[r²SCAN] tetragonal Au-Cd-Al compound Au7CdAl2 in I4/mmm, (1 1 4) face: work function = 4.74 eV
[r²SCAN] orthorhombic niobium gallium silicide Nb3GaSi in Cmmm, (1 1 0) face: work function = 4.00 eV
[r²SCAN] tetragonal Ni-Pt compound NiPt4 in I4/m, (1 2 1) face: work function = 5.46 eV
[r²SCAN] hexagonal yttrium nickel zinc boride YNi3ZnB in P6/mmm, (11-22) face, no spin: work function = 4.04 eV
[PBEsol] CaNi2Ge2 in I4/mmm, (001) surface, another cut, no spin: work function = 2.51 eV
[r²SCAN] tetragonal Mg-In compound Mg7In5 in P4/mmm, (1 1 2) face: work function = 3.80 eV
[r²SCAN] monoclinic yttrium hafnium nitride Y3HfN4 in C2/m, (3 1 -1) face: work function = 1.72 eV
[r²SCAN] hexagonal zirconium antimonide Zr5Sb4 in P6_3/mcm, (11-20) face: work function = 3.67 eV
[r²SCAN] tetragonal Hf-Tc-Zn compound Hf4TcZn3 in P4/mmm, (1 0 4) face: work function = 4.33 eV
[r²SCAN] orthorhombic Rb-Na-Au compound Rb2NaAu7 in Cmmm, (2 0 1) face: work function = 3.24 eV
[r²SCAN] tetragonal scandium iron silicide ScFe2Si2 in I4/mmm, (0 0 1) face: work function = 3.26 eV
[r²SCAN] FeCo4Al in C2/m, (310) surface: work function = 4.76 eV
[r²SCAN] B19 AuCd in Pmma, (0 0 1) face: work function = 4.64 eV
[r²SCAN+rVV10] KAgSe2 in Pmmm, (011) surface: work function = 5.09 eV
[r²SCAN] MnFeGe2 in P21, (101) surface: work function = 4.60 eV
[r²SCAN] orthorhombic Ca-La-Pt compound CaLa3Pt2 in Pmc2_1, (0 1 0) face: work function = 2.40 eV